At the PBEsol level, Y6NiSi2 in P-62m, No. 189 shows an elastic constant C33 of 90.95 GPa, an elastic constant C44 of 43.56 GPa, a Poisson's ratio (Hill average) of 0.317, a longitudinal speed of sound in a polycrystal of 4.560 km/s, a transverse speed of sound in a polycrystal of 2.359 km/s and an elastic Debye temperature of 274.0 K.